Zr3Ir intermetallic (space group Pm-3n, cubic), same cell size and shape as Nb3Ir; LAK; density of states within about 0.2 eV of the Fermi level: 1.060 states/eV per atom
Mg2Hf2Ti intermetallic (space group I4/mmm, tetragonal); DFT-r2SCAN; density of states within about 0.2 eV of the Fermi level: 0.691 states/eV per atom